First-principles data

* adsorbed Ni(CH₂CHCH) on NiAl(110) (mixed Al/Ni termination, Al precoverage 12.8 nm⁻²), A = 0.94 nm²: rev-vdW-DF2 shortest Ni–Al bond length between adsorbate and surface 2.38 Å, shortest C–Al bond length between adsorbate and surface 2.02 Å, max. Ni-C bond length (adsorbate) 2.16 Å, max. C-H bond length (adsorbate) 1.11 Å, longest C-C bond length in the adsorbate 1.50 Å